KRhO2 (space group P-3m1) by HSE06 hybrid DFT => lowest optical phonon at the zone centre (negative if imaginary) 98.51 cm⁻¹